Computed values

B1 Co1 in No. 62 by PBEsol, Reuss's bound at 300 K => bulk modulus in the Reuss approximation at room temperature calculated with the PBEsol functional 313.4 GPa
Li1 O2 Ti1 in No. 141 by PBEsol, Reuss's bound at 300 K => bulk modulus in the Reuss approximation at room temperature calculated with the PBEsol functional 165.7 GPa
LaTiSbO6 in P6322 by PBEsol, Reuss's bound at 300 K => bulk modulus in the Reuss approximation at room temperature calculated with the PBEsol functional 135.6 GPa
Ir2 Ni2 Rh1 in No. 12 by PBEsol, Reuss's bound at 300 K => bulk modulus in the Reuss approximation at room temperature calculated with the PBEsol functional 293.3 GPa